## Ca2PI (space group R-3m), -1.2% uniaxial strain along [11-20]
HSE06@PBE results
calculated bandgap energy: 2.54 eV